Simulation summary

PET-OMat-S (machine-learned potential) run on tetragonal Sc2Y2AlN5 (space group I4mm) (remark: without LO-TO splitting) finished: highest zone-center phonon = 775 cm-1
rev-vdW-DF2 run on hexagonal WMoSe4 (space group P-6m2), on the lattice of WMoS4 (remark: without LO-TO splitting) finished: highest zone-center phonon = 361 cm-1